Computed values

DFT (PBEsol) gives Na2SnZrS4 (P2/m) (on the lattice of Na2SnZrSe4) (remark: without LO-TO splitting) a highest zone-center phonon of 280 cm-1.

DFT (PBEsol) gives Ge2MoSi2W (#8) (remark: without LO-TO splitting) a highest zone-center phonon of 398 cm-1.

SevenNet-l3i5+D3(BJ) (machine-learned potential) gives Al4NAs2Sb (I-4) a volume of 20.1 Å³/atom.

DFT (PBEsol) gives La2P2PdPt (#187) a resistivity at 300 K of 50.2 μΩ cm.

DFT (PBEsol) predicts that Sc3GaAl3Ge2 (P-62m) has a bulk modulus of 93 GPa.

r2SCAN meta-GGA predicts that C3Ga2ScZr6 (#12) has a formation energy of -0.70 eV/atom.

HSE06+BSE gives MgAl2O4 spinel (Fd-3m) (-2.4% biaxial strain in the (111) plane, other dimensions held) a refractive index at 589 nm with excitons of 1.761. When unstrained MgAl2O4 (spinel, Fd-3m) is measured, the refractive index is 1.72 (visible light).

DFT (PBEsol) predicts that B3InN4 (#115) has a bulk modulus of 292 GPa.

DFT-LDA gives Ge3Se2Te (#15) (remark: doubtful: the gap is so narrow that the bands may be crossed or inverted) a computed band gap of 0.10 eV.

PET-OMat-S (machine-learned potential) gives Sc2Ni2Pb (Immm) a volume of 17.9 Å³/atom.

DFT (PBEsol) predicts that Li2S3SeTa2 (#156) has a lowest optical phonon at the zone centre (negative if imaginary) of 45.20 cm⁻¹, a mean electronic relative permittivity of 11.82 and a long-wavelength refractive index (mean over directions) of 3.438.

DFT (PBEsol) predicts that AgAu3Ca2In2 (#115) has a computed band gap of 0.00 eV.

DFT-LDA gives As2B5Bi2Sb (#160) a volume of 16.6 Å³/atom.

SevenNet-l3i5 (machine-learned potential) predicts that Ca2Ga2O5 (#69) has a shear modulus (Hill average) of 53.46 GPa, a Young's modulus (Hill average) of 139.2 GPa, a highest zone-centre vibration of the computed cell of 669.2 cm⁻¹, a Poisson's ratio (Hill average) of 0.301, a longitudinal speed of sound in a polycrystal of 6.566 km/s and a transverse speed of sound in a polycrystal of 3.501 km/s.

r²SCAN+D3(BJ) predicts that Al3AsGaP2Sb (#8) has a formation energy of -0.48 eV/atom.

Stillinger-Weber (force field) predicts that CdHgSe4Zn2 (#8) has a volume of 25.2 Å³/atom.

DFT (PBEsol) predicts that HfO8SiSn2 (#12) has a bulk modulus of 213 GPa.

r2SCAN meta-GGA predicts that Ag2BeGeSeTe3 (#1) has an electron effective mass of 0.28 m_e.

DFT (PBEsol) predicts that Cl2Cs2F4S (#87) has a formation energy of -1.83 eV/atom.

HSE06 hybrid DFT gives Al3Ca3Ga2Zn (#189) a density of states within about 0.2 eV of the Fermi level of 0.314 states/eV per atom.

PET-OMat-S (machine-learned potential) predicts that Mo6Ta2W (#162) has a lowest optical phonon at the zone centre (negative if imaginary) of 115.7 cm⁻¹.

DFT-LDA gives RhTa2W (#225) a volume of 15.8 Å³/atom.

DD-r²SCANH gives CsPbGaCl6 (P312) (on the lattice of CsPbInCl6) a computed band gap of 6.53 eV.

DFT (PBEsol) gives Sb2SnTi6 (#189) (remark: without LO-TO splitting) a highest zone-center phonon of 315 cm-1.

PET-MAD-S 1.6 (machine-learned potential) gives MoNSiW (#25) a lowest optical phonon at the zone centre (negative if imaginary) of 158.9 cm⁻¹.

HSE06 hybrid DFT predicts that Ba2CaB2Se6 (C2/m) has a volume of 27.8 Å³/atom.

DFT (PBEsol) predicts that β-Al2O5Ti (under biaxial strain of -0.75% in the (100) plane) has an energy relative to the unstrained cell of 1.040 meV/atom and a mean in-plane stress, positive in tension of -2.208 GPa.

DFT (PBEsol) gives Hg2Mg2SSeTe2 (#38) a volume of 29.5 Å³/atom.

PBEsol+U gives AuCoS2 (#166) (remark: doubtful: the gap is so narrow that the bands may be inverted) an electron effective mass of 0.52 m_e.

r²SCAN+D3(BJ) predicts that LaNaO4Sn (#129) has a formation energy of -2.51 eV/atom.

MS1 predicts that cubic F3Ti has a magnetic moment of 0.25 μB/atom.

LDA (VWN) predicts that MgTiN2 (I41/amd) has a density of states within about 0.2 eV of the Fermi level of 0.029 states/eV per atom.